Calculated properties

Formula, Space group, System, Theory, Remark, Result
ThPd, Pnma, (210) surface, DFT (r2SCAN), "on (210), with the saddle 0.08 eV below the gas", r2SCAN activation energy for H2 dissociation from the gas phase 0 eV
triclinic Cu2ZnGeTe3S, P1, "neutral Cu vacancy, Cu-rich", DFT (r2SCAN), -, defect formation energy 0.2 eV
hexagonal Cr3AlC2, P-6m2, -, DFT (r2SCAN), -, maximum on-site magnetic moment 1.85 μ_B; μ0M 1.01 T; absolute spin polarisation at the Fermi level 66 %; energy of the lowest non-ferromagnetic order relative to the ferromagnetic state 16 meV per magnetic atom
orthorhombic SrPtIn, Pnma, -, r2SCAN+rVV10, -, crystal elongation from the Wulff construction 1.03; Wulff shape flatness 1.1; proportion of the equilibrium particle surface occupied by the dominant facet type 33 %; mean surface energy of the equilibrium morphology 0.943 J/m²; formation energy of a 5 nm nanoparticle -0.686 eV per atom; equilibrium crystal shape (ECS) sphericity Ψ 0.95
orthorhombic LiTeBr4(1 0 0), Cccm, -, r2SCAN+rVV10, -, WF 5.8 eV
InGa31O48, P1, -, r2SCANh, -, theoretical E_gap with SO coupling 4.10 eV; volumetric mass density 6.74 g/cm3; energy above the convex hull of competing phases 85 meV/atom
monoclinic Ba8Mn8O21, Pm, -, DFT (r2SCAN), -, bulk elastic modulus 107 GPa
orthorhombic Y3GaS2, Cmcm, -, r2SCAN+rVV10, -, E_f -1.8 eV per atom
monoclinic KMgAsO4, P2_1, -, DFT (r2SCAN), -, E_f -2.1 eV per atom
RhSi, Pnma, -, DFT (r2SCAN), -, crystal elongation from the Wulff construction 1.04; Wulff shape flatness 1.32; proportion of the equilibrium particle surface occupied by the dominant facet type 37 %; mean surface energy of the equilibrium morphology 1.874 J/m²; formation energy of a 5 nm nanoparticle -0.640 eV per atom; equilibrium crystal shape (ECS) sphericity Ψ 0.93
tetragonal CdZnS2, P-4m2, -, a fit to the RPA's screening (on r2SCAN's bands), -, range-separation parameter μ 1.26 Å⁻¹
B32 LiZn, -, -, DFT (r2SCAN), -, volumetric mass density 4.24 g/cm3; energy above the convex hull of competing phases -21 meV/atom; crystal binding energy relative to isolated atoms 1.73 eV per atom; electronic DOS g(EF) 0.29 per eV per atom